compound; space group; method; remark; energy of mixing from Pb2TiSnO6 and Sr2TiSnO6 in the Fm-3m structure [meV/atom]
SrPbTiSnO6; F-43m; PBE+U; doubtful: the cell and its end members may not have kept one structure; -1.186